Calculated properties

Pd8AuGe2 (space group C2/m)
functional: linear response in r2SCAN
electron-phonon coupling constant λ: 0.21

Ni2ZrAl (space group Fm-3m)
functional: linear response in r2SCAN
electron-phonon coupling constant λ: 1.04